C14H8AgN5 [C2/c, no. 15] was studied in r2SCAN with spin–orbit coupling, where its r2SCAN band gap with spin-orbit coupling equals 1.71 eV. Na3GdAt6 [C2, no. 5] was studied in r2SCAN+rVV10, where its computed electronic band gap equals 2.19 eV.